According to r2SCAN, Au1 Ba1 Ge1 [P-6m2] has a D(E) averaged from about 0.2 eV below to about 0.2 eV above EF of 0.785 states/eV per atom and a mean magnitude of the group velocity on the Fermi surface of 3.837 10⁵ m/s.

According to SevenNet-0 (machine-learned potential), Ga_Si (site 1 of 2) in Ge2 Si1 Sn1 [P-4m2] (site fraction 1/8) has an energy of substitution of -0.13 eV.

According to r²SCAN+SOC, neutral La_i in C1 La5 Se4 [I4] (supercell size: 40 atoms, reference: pure elements) (remark: doubtful: it includes the strain energy of another functional's geometry) has a formation energy E_f of 3.05 eV.

At the r²SCAN+D3(BJ) level, a 2D sheet of S2 Se1 Te1 W2 [Cm] (1L nanosheet) (remark: doubtful) shows an ionization potential (IP) of 5.62 eV.

At the PBEsol level, Sc2TiZn3 [P4/mmm] shows a D(E) averaged from about 0.2 eV below to about 0.2 eV above EF of 0.968 states/eV per atom, a Hill shear modulus of 48.96 GPa, an aggregate Young's modulus Y (VRH) of 125.4 GPa, a second-order elastic constant C11 of 123.9 GPa, a second-order elastic constant C12 of 82.15 GPa and a second-order elastic constant C13 of 79.22 GPa.

According to HSE06, P_C in C1 Hf2 Zn1 [P6_3/mmc] (site fraction 1/8) (remark: doubtful: it includes the strain energy of another functional's geometry) has an energy of substitution of 0.56 eV.

At the r2SCAN level, Co1 Cu1 Hf2 [P4/mmm] shows a unit-cell parameter a of 3.180 Å, a length of lattice vector c of 6.418 Å, a density of 12.27 g cm⁻³, a mean nearest-neighbor separation of 2.754 Å and an average distance between Cu and its 14 nearest neighbours of 2.956 Å.

According to CAM-B3LYP, Ni_Cu in Ba1 Cu2 O2 [I4_1/amd] (site fraction 1/12) has a theoretical largest gap near EF of 5.458 eV, a theoretical energy of the lowest unoccupied state relative to the highest occupied state of 5.458 eV, a total spin moment per cell of 1 μB and a maximum local spin moment of 0.946 μB.

According to PBEsol, Ag5 Sn1 [Cmmm] has a D(E) averaged from about 0.2 eV below to about 0.2 eV above EF of 0.290 states/eV per atom.

At the HSE06 level, the (10-10) surface of As2 Au1 Hf6 [P-62m] (d_slab = 6.4 Å) shows a theoretical band gap of 0.00 eV.

According to LDA, Ge substituting for Al in Rb2NaAlH6 [Fm-3m] (1 in 4) (remark: doubtful) has a total spin moment per cell of 0.001 μB and a maximum local spin moment of 0.000 μB.

According to r²SCAN+rVV10, Zn_Al (site 3 of 4) in Al2 As1 P1 [R3] (site fraction 1/16) has an energy of substitution of 1.11 eV.

According to LDA, Pb_Ti (3-fold site) in O1 Ti1 [P-62m] (site fraction 1/18) has a D(E) averaged from about 0.4 eV below to about 0.4 eV above EF of 0.236 states/eV per atom.

According to PBEsol, Co2 Fe1 In1 N1 [P4/mmm] has a D(E) averaged from about 0.4 eV below to about 0.4 eV above EF of 1.004 states/eV per atom, a spin polarization around the Fermi energy of -30.77 % and a maximum local spin moment of 1.526 μB.

According to PET-OMat-S (machine-learned potential), neutral S_Pb (site 2 of 3) in Mg2 Pb5 S7 [C2/m] (supercell size: 42 atoms, reference: pure elements) has a formation energy E_f of 2.64 eV.

According to r2SCAN, the (100) surface of Cu1 O1 [I4/m] (d_slab = 10.3 Å) has a mean nearest-neighbor separation of 1.903 Å, a film thickness (nucleus to nucleus) of 8.461 Å and a shortest nearest-neighbor distance of 1.874 Å.

At the MS-B86bl level, I_Te (site 2 of 3) in Cd6 Se1 Te5 [C2] (site fraction 1/15) shows a theoretical energy of the lowest unoccupied state relative to the highest occupied state of 0.000 eV.

At the HSE03 level, neutral C_i in Co2 Fe3 Ni7 [Amm2] (24-atom host supercell) shows a D(E) averaged from about 0.4 eV below to about 0.4 eV above EF of 0.263 states/eV per atom, a spin polarization around the Fermi energy of -21.09 %, a total spin moment per cell of 35.89 μB and a maximum local spin moment of 3.424 μB.

According to LAK, the (101) surface of AgAlSe2 [P42/m] (17.2 Å film) (remark: doubtful: it includes the strain energy of another functional's geometry) has a surface energy per unit area of 0.36 J m-2.

At the HSE06 level, neutral Mg_Y in Mg9 Sr1 Y2 [R-3m] (supercell size: 48 atoms, reference: pure elements) (remark: doubtful: it includes the strain energy of another functional's geometry) shows a formation energy E_f of 0.44 eV.

According to PBEsol, the (0001) surface of Co9 Ta2 W1 [P-3m1] (d_slab = 6.2 Å) has a surface energy per unit area of 3.02 J m-2.

At the PBEsol level, Cs2PtF4Cl2 [I4/mmm] shows a static k value of 6.8.

At the TM level, Mg2 O4 Si1 [Cmc2_1] shows a theoretical largest gap near EF of 4.979 eV and a theoretical energy of the lowest unoccupied state relative to the highest occupied state of 4.979 eV. Experiment gives Mg2 O4 Si1 (forsterite, Pnma) a band gap of 8.7 eV (300 K, normal-incidence specular reflectance).

At the r2SCAN level, Ag_Au in Au2 Ba1 Ga1 Mg1 [I-4m2] (site fraction 1/10) shows an energy of substitution of 0.99 eV.

At the rMS-RPBEl level, Cu1 Pd2 Ta1 [P4/mmm] shows a D(E) averaged from about 0.2 eV below to about 0.2 eV above EF of 0.567 states/eV per atom and a mean magnitude of the group velocity on the Fermi surface of 4.692 10⁵ m/s.

According to PBEsol, Ge_Ga in Heusler FeCo2Ga (site fraction 1/8) has a D(E) averaged from about 0.4 eV below to about 0.4 eV above EF of 0.534 states/eV per atom, a spin polarization around the Fermi energy of -20.93 %, a total spin moment per cell of 40.71 μB and a maximum local spin moment of 2.782 μB.

At the r2SCAN level, neutral V_Sb in As2 Ga4 P1 Sb1 [P-4m2] (32-atom host supercell) shows an average outward breathing displacement of the defect's nearest neighbours of -0.236 Å and a max. displacement of host atoms of 0.248 Å.

At the PBEsol level, neutral Mn_Ni (site 3 of 3) in Fe1 Mn3 Ni6 Pt2 [Pmm2] (24-atom host supercell) (remark: doubtful) shows a D(E) averaged from about 0.4 eV below to about 0.4 eV above EF of 0.998 states/eV per atom, a spin polarization around the Fermi energy of 8.83 %, a total spin moment per cell of 27.91 μB and a maximum local spin moment of 3.293 μB.

At the PBEsol level, Cu_Mg in chalcopyrite MgSiAs2 (site fraction 1/16) (remark: doubtful: the moment doesn't fit the electron count, so bands are partly filled on this k-mesh) shows a total spin moment per cell of 0.749 μB and a maximum local spin moment of 0.136 μB.

At the LDA level, the (001) surface of NaCl-type GaTe (d_slab = 8.7 Å) shows a D(E) averaged from about 0.2 eV below to about 0.2 eV above EF of 0.437 states/eV per atom.

According to rVV10, a 2D sheet of Cd1 I4 Pb1 [C2/m] (thickness of 2 layers) has an ionization potential (IP) of 6.20 eV.

At the r2SCAN level, Cd5S2Se3 [Cm] shows a unit-cell parameter a of 7.384 Å, a b lattice parameter of 4.263 Å and a length of lattice vector c of 17.59 Å.